Computed values

Compound  Symmetry  Theory  Average atomic basin volume of thallium from Bader analysis [Å³]  Average atomic basin volume of vanadium from Bader analysis [Å³]  Average atomic basin volume of fluorine from Bader analysis [Å³]
TlVF₂ (thallium vanadium fluoride)  R3̄m, No. 166  r2SCAN+U+rVV10  34.4  11.6  14.3